| compound | symmetry | theory | incompressibility [GPa] | experimental value |
|---|---|---|---|---|
| CsLiHfSe$_3$ | #63 | r2SCAN+rVV10 | 36 | - |
| Y3Cu5 | Cmcm | LDA | 92 | - |
| Ca$_2$MnCr$_2$VO$_8$ | #7 | r2SCAN+U | 183 | - |
| W$_4$ReSi$_{10}$ | #87 | r2SCAN | 235 | - |
| molybdenum sulfide selenide (MoSeS) | #164 | r2SCAN+rVV10 | 51 | - |
| ferroelectric LiNbO3 | R3c | r2SCAN | 117 | bulk modulus 112 GPa |
| HfTa$_2$B$_2$C$_2$ | #187 | r2SCAN | 301 | - |
| Li$_3$Cu | #225 | PBEsol | 28 | - |
| KYZnTe$_3$ | #63 | r2SCAN+rVV10 | 24 | - |
| NaSc6RuI12 | R-3 | r2SCAN+rVV10 | 21 | - |
| Ti$_4$AlC$_3$ | #194 | r2SCAN | 183 | - |
| Y$_5$Ni$_8$Rh$_4$ | #119 | PBEsol | 140 | - |